| Formula | Space group | Theory | Cell volume per atom [Å³ per atom] |
|---|---|---|---|
| ThFeI4Cl2 | C2/c, no. 15 | r2SCAN+U | 41.2 |